Calculated properties

1. SrCaAsI in R3m: DFT-HSE06 calculated smallest direct gap 2.42 eV, calculated band gap with SOC 2.05 eV, calculated smallest direct gap including spin–orbit coupling (SOC) 2.39 eV
2. CsCuHgS2 in P2/c: DFT-HSE06 calculated smallest direct gap 3.02 eV, calculated band gap with SOC 2.59 eV, calculated smallest direct gap including spin–orbit coupling (SOC) 3.01 eV
3. Hg2Tl3Cl7 in I4/mmm, no. 139: r2SCAN+rVV10 calculated smallest direct gap 1.84 eV, calculated band gap with SOC 0.92 eV
4. Gd2Zr2O7 (gadolinium zirconate) in P21/c, no. 14: DFT-HSE06 calculated smallest direct gap 5.52 eV